Formula	Space group	Theory	Remark	Result
Nb1 S4 Sc1	C2/m, No. 12	r2SCAN + SOC	The undoped crystal's own electrons and holes change the coefficient by 10 μV/K or more up to 10²⁰ per cm³ at 300 K, up to 10²⁰ at 600 K and up to 10²⁰ at 900 K, and the second set's often at heavier doping and lower temperature too. Those values, of which some even have their sign reversed, hang on the gap, and on giving electrons and holes the same relaxation time. r2SCAN usually makes a gap too narrow. HSE06 gives these bands a gap of 0.32 eV	n$_i$(300 K) 2e+19 cm⁻³; n$_i$(600 K) 7.1e+19 cm⁻³; n$_i$(900 K) 1.5e+20 cm⁻³
Ge1 S1 Se3 Zr1	Cmc2$_1$, No. 36	r2SCAN+rVV10	-	Zr-projected ⟨ω$_{ph}$⟩ 189 cm^-1; Ge-projected ⟨ω$_{ph}$⟩ 176 cm^-1; Se-projected ⟨ω$_{ph}$⟩ 150 cm^-1; S-projected ⟨ω$_{ph}$⟩ 246 cm^-1